Compound, Symmetry, System, Theory, Calculated band gap [eV], lab value
Al12NbTa2Ti, "Pmmm, no. 47", -, DFT-PBE, 0.00, -
Sn2CSiO8, "C2, no. 5", "biaxial ε∥ = +3%, (100) plane", HSE06@PBE, 4.18, -
1T-SnSe2, P-3m1, -1% biaxial strain in the (0001) plane, DFT-r2SCAN, 0.70, unstrained SnSe2 (P-3m1): band gap 1.0 eV
Cu2Rb2SeTe, "P4mm, no. 99", -, DFT-HSE06, 1.40, -